SnH2Cl2 + H2 → SnH3Cl + HCl (gas-phase protonolysis) by CCSD(T)//ωB97X-D3(BJ) (remark: the same calculation in ωB97M-V missed its lab check on activation energies; its basis overbinds saddles with such heavy atoms, so the barrier is probably too low) -> enthalpy of activation at 298 K (singlet pathway, from separated reactants) 179.6 kJ mol⁻¹
reaction Al(N(CH3)2)2(acac)* → Al(N(CH3)2)2* + acac* on Al/Cu-terminated η2-CuAl(001) (axes b < c < a), acac: acetylacetonate by RPBE//rev-vdW-DF2 (remark: this method puts whole depositions too far uphill) -> reaction energy with each species adsorbed separately -0.27 eV
CH3CHCH2 on Pt(111) by rev-vdW-DF2 -> zero-point energy change on adsorption (ΔZPE) 0.05 eV, net adsorbate charge (Bader partitioning of the electron density) 0.09 e, work function change upon adsorption at one adsorbate per 1.29 nm² -0.59 eV, ω_max of the adsorbate (harmonic) 3024 cm⁻¹
MoO2Br2 on Si-terminated Mo3Si(110) with 7.4 Cl atoms per nm² preadsorbed, simulation cell of 1.35 nm² in the surface plane by r²SCAN+rVV10//rev-vdW-DF2 (remark: the same calculation in rev-vdW-DF2 missed its lab check on clean surfaces; the layer rearranges into a higher form than its reference, and a lower one may exist) -> surface binding energy of the adsorbate, Eb (negative if bound) -1.49 eV
amorphous In-Ga-O with In:Ga = 1:5, 13 non-hydroxyl O atoms (those within 4 Å of the defect) at interstitial H (charge +1; as a hydroxyl; nearest metals Ga at 2.4 Å, Ga at 2.5 Å, Ga at 2.6 Å, In at 2.8 Å and Ga at 2.8 Å) by r2SCAN (remark: not checked against measurements; a learned potential made the glass; without the cell's charged background, about 0.2 eV higher per unit of positive charge) -> average initial-state O 1s BE shift vs. the same atoms in the defect-free cell 0.23 eV
gaseous CoS2, name: cobalt disulfide by binary-encounter-Bethe (BEB) theory on G0W0 levels//ωB97X-D3(BJ) (remark: not checked against measurements; a ground state's spin is unsure) -> maximum total electron-impact ionization cross section 11.0 Å², energy of the electron-impact ionisation cross-section maximum 68 eV
SiCl4(ads) → SiCl3(ads) + Cl(ads) on Si-terminated tetragonal MoSi2(112), C6H6-precovered at 1.8 nm⁻², simulation cell of 1.65 nm² in the surface plane by RPBE//rev-vdW-DF2 (remark: the reactant is unbound in this method, so this means little) -> forward barrier Ea,fwd, referenced to the adsorbed reactant 1.09 eV
SiCl4 adsorbed on Ru/Si-terminated CsCl-type RuSi(110) precovered with 2.1 tmm per nm², 0.97 nm² cell, tmm: trimethylenemethane by RPBE//rev-vdW-DF2 (remark: the same calculation in rev-vdW-DF2 missed its lab check on clean surfaces) -> surface binding energy of the adsorbate, Eb (negative if bound) 0.24 eV, adsorption energy relative to that on the clean surface (positive = destabilized) -0.16 eV
substitutional W on an Al site at the metastable RuAl(110)/O-terminated α-quartz SiO2(0001) coincidence interface, 1.26 nm² of interface per solute atom, surface cell ratio 10:6, relative rotation 0°, residual SiO2 strain 1.1% / -1% by r2SCAN (remark: this method missed its lab check; an idealized interface, with no sites tried inside the SiO2; the partner has distorted; the clean interface may be only metastable; may not be fully relaxed; the host has moments that may be an artifact; the interface was relaxed in a higher electronic state; the conductor would break within itself first; the fracture surfaces are metastable; the bare oxygen-rich face may have a lower form) -> Rice-Wang change in cleavage work per impurity atom (negative when embrittling), impurity left on the RuAl side of the cleaved interface 0.08 eV, change in interfacial work of separation ΔW_sep per area, solute on the RuAl side after fracture 0.01 J/m^2
SiC in P63mc, C on Si's site at the C core of the basal 30° Shockley partial, 4H polytype, Burgers vector 1/3⟨1-100⟩, line along ⟨11-20⟩, glide plane (0001), core structure: glide set, with its core atoms paired along the line, one defect per 12.3 Å of line by dielectric-dependent r²SCAN hybrid on r²SCAN geometries (remark: the same calculation in r2SCAN missed its lab check in Si) -> binding energy to the dislocation in charge state 0 (positive = attractive) 0.67 eV
slab of Ge(111) whose top-layer atoms are each capped with one H, etch step (*Ge)3GeH + Br2(g) → (*Ge)3GeBr + HBr(g) (Br2 replacing H), periodic slab with a lateral area of 1.25 nm² by r²SCAN+rVV10 -> final-state length of the newly formed Ge–Br bond 2.36 Å
InH(CH3)2 + H2 → InH2(CH3) + CH4 (gas-phase protonolysis) by r²SCAN-D4//ωB97X-D3(BJ) -> ΔHr(T = 298 K) -36.7 kJ mol⁻¹
SnF4(001), reaction Sn* + 4 F* + 2 THF(g) → Sn vacancy + SnF4(THF)2(g) at a top Sn atom (originally bonded to 6 F), lateral cell area of 1.65 nm² by ωB97M-V//r²SCAN+rVV10 (remark: not checked against measurements) -> ΔE_rxn per atom removed (overall reaction) 2.15 eV
the reaction Co(Me-amd)2* → Co(Me-amd)* + Me-amd* on Co/Si-terminated CoSi(100) precovered with 6.4 Cl per nm², 1.56 nm² cell, Me-amd: N,N'-dimethylacetamidinate by r²SCAN+rVV10//rev-vdW-DF2 (remark: the same calculation in rev-vdW-DF2 missed its lab check on clean surfaces' barriers; the energy of spin polarization is rev-vdW-DF2's; the barrier may be far too high, as the path may not begin at the reactant's lowest pose; no saddle, and the path may rise further; the slab's lower magnetic state isn't used; may be bound too weakly, as this method favours another spin; DFT didn't follow the whole path) -> barrier along the proposed path, relative to the adsorbed reactant 0.60 eV
oxygen vacancy near the a-Al2O3/a-SiO2 interface, 6.1 Å into the amorphous SiO2 from interface 1, total charge 0, reaction: among the atoms of Si-Si + a free H atom, a step that forms Si-H by r²SCAN + harmonic transition-state theory (remark: one path at one site in one model; a more direct path may be much lower; may include a change elsewhere in the stack; only H's modes are counted; no tunnelling; not checked against measurements) -> kH/kD for the reverse reaction at 125 °C 4.4, kH/kD for the reverse reaction at 400 °C 2.3
rock-salt GaN co-doped with 25 at.% Mg and 8.33 at.% Mo (cation basis), unstressed, disorder represented by a single Ga32Mg12Mo4N48 quasirandom cell by HSE06 on r²SCAN+rVV10 geometries (remark: the same calculation in r2SCAN+rVV10 missed its lab check) -> ΔE vs. wurtzite (B4) 465.2 meV per formula unit
interstitial Mn in organosilicate glass (SiCOH) with CH2 making up a quarter of the inter-silicon bridges, charge state q = +1, lowest-energy site per supercell, averaged over supercells by r2SCAN (remark: this method missed its lab check; the glass is a bond-switching model) -> nearest-neighbour distance from Mn 2.22 Å
dissociation of adsorbed TaF into adsorbed Ta and F on Si-terminated TaSi2(10-12) precovered with 15.7 Si per nm², simulation cell of 1.53 nm² in the surface plane by RPBE//rev-vdW-DF2 (remark: this method puts whole depositions too far uphill; the surface itself rearranges; the layer rearranges into a lower form than its reference; an adsorbed state may be short-lived; the layer has a lower arrangement that the search missed; the layer is metastable) -> reaction energy with each species adsorbed separately 0.62 eV
Al on In's site with added H near the interface of amorphous HfO2 on amorphous In2O3, 3.0 Å into the amorphous In2O3 from interface 1 by r2SCAN (remark: one site in one model; its depth differs with its charge; not checked against measurements) -> detachment energy of hydrogen as a free atom when the Fermi level lies at the valence band edge of amorphous In2O3 4.91 eV, binding energy of H relative to a free H atom (positive if bound), Fermi level at midgap of amorphous In2O3 4.35 eV
IrCp(cod)/O3 thermal ALD process for Ir on Ir(211), doses: 10 Pa for 2 s then 100 Pa for 10 s, with 5 s purges, cod: 1,5-cyclooctadiene by a mean-field microkinetic model on optB88-vdW//rev-vdW-DF2 (worse than guessing on published processes) (remark: this model missed its lab check; every site acts as a step edge in the model; the precursor already loosens a ligand as it lands; the model has no sink for the precursor's carbon, so any that stays limits growth; crowding rests on a rough rule; saturation is unsure, as dense layers rebuild the surface) -> minimum ALD-window substrate temperature (50–400 °C scanned) 225 °C
slab of Si(111) whose top-layer atoms are each capped with one H, etch step (*Si)3Si(CH3) + HCl(g) → (*Si)2SiCl(CH3) + *SiH (HCl breaking the Si-Si back bond), periodic slab with a lateral area of 1.15 nm² by r²SCAN+rVV10 (remark: not checked against measurements) -> adsorption energy E_ads before reaction (negative = exothermic) -0.14 eV, product energy relative to the separated reactants 0.24 eV
InSb (F-43m) with B replacing 3.12% of the In atoms (4.5×10²⁰ cm⁻³), neutral dopants in a periodic supercell, lattice constants fixed at the undoped r2SCAN+rVV10 values, without SOC by TASK on r²SCAN geometries (remark: not checked against measurements) -> energy shift of the top of the valence band on doping, with the cores of the host atoms lined up -0.006 eV, Bloch character retained by the valence band edge 97 %, B contribution to the valence band maximum 0.3 %, change in CBM energy due to doping, with the host atom cores as reference -0.185 eV, fraction of spectral weight preserved at the conduction band edge 90 %, boron character of the conduction band edge 3.4 %
Si dangling bond (backed by two N and one O) with the Si replaced by Al, near the Si4O5N2/Si(001) interface, depth in a-Si4O5N2 = 4.1 Å, relative to interface 1 by HSE06 (remark: one site in one model; shallow levels aren't counted) -> stable charge q for EV ≤ EF ≤ EC of Si 0.00 e
W(110) surface, bare before 14.2 O per nm² were added, one impact of a neutral 15 eV Ar atom, impinging along the normal 0.1 Å from the top atom (O), path 0.11 Å from O raised 1.2 Å above the top and 1.60 Å from W at the top, 0 K substrate by r²SCAN molecular dynamics (remark: one trajectory, not a mean) -> maximum depth d_max of Ar below the topmost host atom (negative above it) -2.13 Å, minimum projectile–O distance along the trajectory 1.69 Å, minimum projectile–W distance along the trajectory 2.72 Å, energy of the most energetic W recoil in the target 1.90 eV, energy of the most energetic O recoil in the target 4.51 eV
Ga dangling bond (backed by two As and one O) with Si in place of the Ga near the interface of Al2O3 on Ga-terminated GaAs(001), bottom cation-terminated (001) GaAs/Al2O3 interface #2, site 0.5 Å into GaAs by HISS (remark: one site in one model; shallow levels aren't counted) -> stable charge state at the VBM of GaAs 1 e, thermodynamically stable charge state at EF = E_CBM in GaAs 0.00 e
hydroxylated α-Al2O3(0001), with 15.3 bridging OH per nm², band of the antisymmetric Al-O stretch of OH bonded to two Al (mixed with the bend of OH bonded to two Al; one mode per cell) at the reacting site before the step O-H* + (O)2HfCl2* → (O)3HfCl* + HCl (earlier: HfCl4 binds at O-H and loses Cl as HCl, then the grafted group loses Cl as HCl to another O-H), 1.4 nm² cell by rev-vdW-DF2 -> average length of the stretching bonds 1.847 Å
HfZrO4 in Pc, Ta atom occupying a Hf lattice site paired with interstitial O, polar orthorhombic phase, Hf and Zr in alternate (001) planes, charge -2, spin 1/2, about C1 symmetry, nucleus: Ta with 8 O at 2.00 to 2.65 Å, part of the defect and with the most spin by HSE06 (remark: transition-metal guests' couplings missed their lab check; much of the isotropic part may be the PAW potential's error; the PAW potential made test molecules' isotropic parts too large; the orbital term is left out, and may be large; the isotropic part lacks core polarization; in a test radical the isotropic part was over 25% off the all-electron value) -> ¹⁸¹Ta principal hyperfine constant of smallest magnitude -278 MHz, ¹⁸¹Ta principal hyperfine constant of second-largest magnitude -404 MHz, principal ¹⁸¹Ta hyperfine coupling constant (largest in magnitude) -496 MHz
CdTe (F-43m) with N on 6.25% of the Te sites (9.0×10²⁰ cm⁻³), periodic array of neutral dopants, at the undoped r2SCAN+rVV10 lattice, site symmetry -43m by r2SCAN (remark: not checked against measurements) -> mean N nearest-neighbour bond length 2.195 Å, displacement of the N atom from its ideal lattice site 0.00 Å, avg. NN bond length of the replaced host atom (undoped) 2.822 Å
BN, knocked-on nitrogen atom, hexagonal BN structure, atom with 3 B neighbours, 192 atoms at 0 K, lattice from r2SCAN+rVV10, recoil direction [1 -0.27 -0.73 -0.74] (64° from a bond), passing 0.7 Å from the B atom 4.0 Å along the path by r²SCAN molecular dynamics -> maximum PKA displacement at a recoil energy of 11.9 eV 1.53 Å, maximum PKA displacement at a recoil energy of 14.3 eV 1.74 Å, maximum PKA displacement at a recoil energy of 17.2 eV 2.00 Å, maximum PKA displacement at a recoil energy of 20.6 eV 3.00 Å, maximum PKA displacement at a recoil energy of 24.8 eV 3.17 Å, maximum PKA displacement at a recoil energy of 27.1 eV 3.03 Å
atomic Cl on Si-terminated tetragonal WSi2(112) with 9.6 CO per nm² preadsorbed, simulation cell of 1.24 nm² in the surface plane by rev-vdW-DF2 (remark: the surface itself rearranges; the layer rearranges into a lower form than its reference; the layer has a lower arrangement that the search missed; the search may have missed a lower arrangement of the layer; may include a further rebuilding of the surface; the layer is metastable) -> net adsorbate charge (Bader partitioning of the electron density) -0.71 e, Δφ on adsorption -0.05 eV, ω_max of the adsorbate (harmonic) 327 cm⁻¹
α-cristobalite SiO2(101) with 4.9 single silanols per nm², loss peak (mostly the O-H stretch of weakly hydrogen-bonded OH bonded to B) in the infrared difference spectrum (after less before, reacting groups only, field normal to the surface, 20 cm-1 line width) of the step B-O-H* + Hf(NMe2)4 → B-O-Hf(NMe2)3* + HNMe2 (earlier: BCl3 binds at O-H and loses Cl as HCl, then H2O replaces the grafted group's Cl with OH, releasing HCl (twice)), 1.6 nm² cell by r²SCAN+rVV10 (remark: not checked against measurements; the product may have lower forms) -> loss of infrared intensity per cell, expressed as that of a single line of equal height 33 km/mol
bare (-111) surface of monoclinic HfO2, band of the C-H stretch of CH3 bonded to Si (one mode per cell) at the reacting site after the step SiMe3Cl → SiMe3* + Cl*, lateral cell size 1.3 nm² by PBEsol (remark: not checked against measurements; the product may have lower forms) -> surface-normal component of the infrared intensity per cell 3.4 km/mol